First-principles data

Within r2SCAN+rVV10 with HSE06 band edges, Te on As's site in SrAs in P-62m (site 4h at 1/3 2/3 0.21, in the growth that favours it most) is found to have a defect formation energy ΔH_D,q (q = +1, E_F = E_V) of 1.11 eV and a defect formation energy ΔH_D,q (q = -1, E_F = E_V) of 1.42 eV. Within r2SCAN with HSE06 band edges, Br incorporated on the S sublattice in BiGa2S4 in P4/nnc (in the growth limit that most favours this defect) (remark: further charges may be stable) is found to have a defect formation energy ΔH_D,q (q = +1, E_F = E_V) of -1.05 eV and a defect formation energy ΔH_D,q (q = -1, E_F = E_V) of 3.50 eV. Within r2SCAN+rVV10 with HSE06 band edges, Co on Mg's site in MgAl2Se4 in R-3m (in the growth that favours it most) is found to have a defect formation energy ΔH_D,q (q = +2, E_F = E_V) of -0.03 eV, a defect formation energy ΔH_D,q (q = +1, E_F = E_V) of -0.36 eV, a defect formation energy ΔH_D,q (q = 0, E_F = E_V) of 0.28 eV and a defect formation energy ΔH_D,q (q = -1, E_F = E_V) of 2.23 eV. Within r2SCAN+rVV10 with HSE06 band edges, S on F's site in C20H4F10O6 in P21/c (site 4e at 0.46 0.09 0.85, in the growth that favours it most) is found to have a defect formation energy ΔH_D,q (q = +1, E_F = E_V) of 0.74 eV, a defect formation energy ΔH_D,q (q = 0, E_F = E_V) of 0.76 eV and a defect formation energy ΔH_D,q (q = -1, E_F = E_V) of 3.34 eV. Within r2SCAN+rVV10 with HSE06 band edges, Ta on W's site in WS2 in P-6m2 (site 1a at 0 0 0, in the growth that favours it most) (remark: further charges may be stable) is found to have a defect formation energy ΔH_D,q (q = 0, E_F = E_V) of 0.21 eV and a defect formation energy ΔH_D,q (q = -1, E_F = E_V) of 0.33 eV. Within r2SCAN with HSE06 band edges, Mg incorporated on the Dy sublattice in DyPS4 in I41/acd (Wyckoff site 8a, (x, y, z) = (0, 0.25, 0.38), atomic chemical potentials minimizing the defect formation energy) is found to have a defect formation energy ΔH_D,q (q = +1, E_F = E_V) of 1.06 eV, a defect formation energy ΔH_D,q (q = 0, E_F = E_V) of 1.40 eV and a defect formation energy ΔH_D,q (q = -1, E_F = E_V) of 2.17 eV. Within r2SCAN with HSE06 band edges, a Cu vacancy in Cu2MgSiTeSe3 in Cm (in the growth limit that most favours this defect) is found to have a defect formation energy ΔH_D,q (q = 0, E_F = E_V) of 0.81 eV and a defect formation energy ΔH_D,q (q = -1, E_F = E_V) of 0.89 eV. Within r2SCAN with HSE06 band edges, Se on P's site in SrCa4P8 in C2/m (site 8j at 0.22 0.35 0.73, in the growth that favours it most) is found to have a defect formation energy ΔH_D,q (q = +1, E_F = E_V) of 0.34 eV and a defect formation energy ΔH_D,q (q = -1, E_F = E_V) of 3.08 eV. Pr incorporated on the Li sublattice in LiScO2 in I41/amd (in the growth limit that most favours this defect) was studied in r2SCAN with HSE06 band edges, where its defect formation energy ΔH_D,q (q = +2, E_F = E_V) equals -6.06 eV, its defect formation energy ΔH_D,q (q = +1, E_F = E_V) equals -1.56 eV, its defect formation energy ΔH_D,q (q = 0, E_F = E_V) equals 3.29 eV, its defect formation energy ΔH_D,q (q = -1, E_F = E_V) equals 8.47 eV, its defect formation energy ΔH_D,q (q = -2, E_F = E_V) equals 13.85 eV and its defect formation energy ΔH_D,q (q = -3, E_F = E_V) equals 19.43 eV. Co incorporated on the Hf sublattice in RbLiHfS3 in Cmcm (in the growth limit that most favours this defect) was studied in r2SCAN with HSE06 band edges, where its defect formation energy ΔH_D,q (q = -3, E_F = E_V) equals 6.46 eV. Within r2SCAN+rVV10 with HSE06 band edges, N incorporated on the S sublattice in Ba2HfSe2S2 in I4/mmm (in the growth limit that most favours this defect) (remark: further charges may be stable) is found to have a defect formation energy ΔH_D,q (q = +3, E_F = E_V) of 2.56 eV, a defect formation energy ΔH_D,q (q = +2, E_F = E_V) of 1.96 eV, a defect formation energy ΔH_D,q (q = +1, E_F = E_V) of 2.37 eV, a defect formation energy ΔH_D,q (q = 0, E_F = E_V) of 1.90 eV and a defect formation energy ΔH_D,q (q = -1, E_F = E_V) of 2.51 eV. Within r2SCAN with HSE06 band edges, Cl incorporated on the O sublattice in Ca2V2O7 in C2/m (Wyckoff position 2c at (0, 0, 0.5), growth conditions giving the defect its lowest formation energy) (remark: further charges may be stable) is found to have a defect formation energy ΔH_D,q (q = +1, E_F = E_V) of -1.69 eV and a defect formation energy ΔH_D,q (q = 0, E_F = E_V) of 1.71 eV.